First-principles data

With DFT (r2SCAN), we obtain for Rh (fcc) sigma-9 (221)[1-10] symmetric tilt boundary containing Si (solute replacing Rh at 0.6 Å from the GB plane, coverage of 1 atom per 0.87 nm²) (remark: this method missed its lab check) a segregation energy from a substitutional site in bulk Rh (negative if bound) of -0.55 eV.